* tetragonal LaBiO₄ (space group I4₁/a): HSE calculated band gap 2.7 eV
* Ac2MgN2Br2 (space group I4/mmm): HSE calculated band gap 1.6 eV
* Pt2RhAl (space group Cmmm): r²SCAN calculated band gap 0.0 eV
* cubic RaSrCaMoO₆ (space group F-43m): HSE calculated band gap 3.4 eV
* orthorhombic CaAl₄Se₇ (space group Pmn2₁): r2SCAN+rVV10 calculated band gap 3.1 eV
* trigonal LiTl₂CrCl₆ (space group P-3m1): HSE calculated band gap 3.9 eV
* monoclinic Ba₄Ag₂O (space group P2₁/m): HSE calculated band gap 0.0 eV
* hexagonal ErMn₆Ge₆ (space group P6/mmm): r²SCAN (remark: 4f levels left out) calculated band gap 0.0 eV
* monoclinic ZrNbTe₃ (space group C2/m): HSE calculated band gap 0.0 eV
* trigonal Ca₃P₂ (space group P-3m1): HSE calculated band gap 1.9 eV
* Sr2AuAs (space group R-3m): HSE calculated band gap 0.5 eV
* CeInCl4 (space group C2/c): HSE calculated band gap 4.1 eV